crystal & symmetry & case & method & remark & result \\
\hline
CsNdS2 & #194 & under biaxial strain of -1.5% in the (0001) plane & r²SCAN & - & largest spin moment on one atom 3.004 μB; energy relative to the unstrained cell 3.781 meV/atom; mean in-plane stress, positive in tension -1.317 GPa \\
MoO2 & #225 & - & HISS & - & largest spin moment on one atom 1.472 μB \\
CoKO2 & #129 & under biaxial strain of +1% in the (001) plane & r²SCAN & not the ground state & largest spin moment on one atom 2.798 μB; energy relative to the unstrained cell 1.711 meV/atom; mean in-plane stress, positive in tension 1.888 GPa \\
NiPSe3 & #12 & under biaxial strain of +1.2% in the (001) plane & r2SCAN+rVV10 & not the ground state & largest spin moment on one atom 1.373 μB; energy relative to the unstrained cell 3.015 meV/atom; mean in-plane stress, positive in tension 1.835 GPa \\
CrRbS2 & #160 & under biaxial strain of +1% in the (10-10) plane & GGA-PBEsol & - & largest spin moment on one atom 2.851 μB; energy relative to the unstrained cell 1.550 meV/atom; mean in-plane stress, positive in tension 1.181 GPa \\
NiSnO3 & R3c & - & HLE16 & not the ground state & largest spin moment on one atom 1.486 μB \\
LiMn2IO6 & R3 & - & DFT-LDA & - & largest spin moment on one atom 4.085 μB \\
Cl2CrO2Sr2 & #139 & lattice parameters set to Sr2CoO2Cl2 values & r²SCAN & - & largest spin moment on one atom 3.170 μB \\
O4VZn2 & #12 & - & HISS & - & largest spin moment on one atom 0.870 μB \\
Ni3O6Pt & #146 & under biaxial strain of +1% in the (0001) plane & AM05 & - & largest spin moment on one atom 1.245 μB \\
Ba2BiO6Os & #148 & [1-100] axis strained uniaxially by +0.75% & HSE & not the ground state & largest spin moment on one atom 1.695 μB; energy relative to the unstrained cell 0.094 meV/atom; uniaxial stress, positive in tension 0.722 GPa \\
CaF6Mn & #148 & [0001] axis strained uniaxially by -4.5% & DFT-LDA & - & largest spin moment on one atom 2.785 μB \\